Calculated properties

When the Be–B complex (Be_{Al}–B_{Al}) in aluminium nitride (charge 0, spin 1/2, about C1 symmetry, nucleus: N with 4 Al at 1.87 to 1.90 Å, 2.93 Å from the atom with the most spin) is calculated with r2SCAN on HSE06 geometries, the e²Qq/h (¹⁴N) is -0.11 MHz and the N↑ − N↓ in the atom's Voronoi cell is 0.026 electrons.
We ran r2SCAN on HSE06 geometries on the Ga–Cd complex (Ga_{i}–Cd_{Ga}) in gallium(III) nitride (charge +1, spin 1/2, about Cs symmetry, nucleus: N with 3 Ga at 1.90 to 1.92 Å and 1 Cd at 2.21 Å, 2.73 Å from the atom with the most spin, mean of 2 alike) (remark: this charge is never the stable one) and found that its e²Qq/h (¹⁴N) is -0.77 MHz and its N↑ − N↓ in the atom's Voronoi cell is 0.104 electrons.
When O on N's site next to a vacancy of B in h-BN (P63/mmc) (at the measured lattice, charge -1, spin 1/2, about C2v symmetry, nucleus: N with 3 B at 1.44 to 1.49 Å, 2.47 Å from the atom with the most spin, mean of 2 alike) is calculated with r2SCAN on HSE06 geometries, the e²Qq/h (¹⁴N) is -0.08 MHz and the N↑ − N↓ in the atom's Voronoi cell is 0.023 electrons.